DFT results

Q: What does EAM (force field) give for tetragonal CoAg [#123] (remark: doubtful: the cell and its end members may not have kept one structure)?
A: The mixing enthalpy (reference states: Ag and Co, both in space group Fm3̄m) is 199.2 meV atom⁻¹.